First-principles data

Sc3ZrCu2 [P4/mmm] by r²SCAN+rVV10 → ρ 5.14 g/cc, decomposition energy ΔEd (compound minus competing phases) 31 meV/atom, cohesive energy (E_coh) 4.64 eV per atom, D(EF) 0.83 per eV per atom
TaRu₂ [Pnma] by r2SCAN → ρ 14.11 g/cc, decomposition energy ΔEd (compound minus competing phases) 41 meV/atom, cohesive energy (E_coh) 7.17 eV per atom, D(EF) 0.62 per eV per atom
Pt₃Cd₂In₂ [R-3m] by r2SCAN → ρ 12.96 g/cc, decomposition energy ΔEd (compound minus competing phases) 26 meV/atom, cohesive energy (E_coh) 3.92 eV per atom, D(EF) 0.22 per eV per atom
La₄Te₃ [I-43d] by r2SCAN → ρ 6.95 g/cc, decomposition energy ΔEd (compound minus competing phases) 45 meV/atom, cohesive energy (E_coh) 4.75 eV per atom, D(EF) 0.34 per eV per atom